DFT results

When CaTi4Sn3O12 (I4mm) is calculated with DFT (r2SCAN) (remark: with most of the surface rearranged), the flatness of the equilibrium shape is 1.